[r2SCAN] S_Ti at the (011) twin boundary in C54 TiSi₂, substituting on the most compressed Ti site, one solute atom per 1.13 nm², with a the shortest axis and c the longest (remark: not checked against measurements): segregation energy from a substitutional site in bulk TiSi2 (negative if bound) = -0.18 eV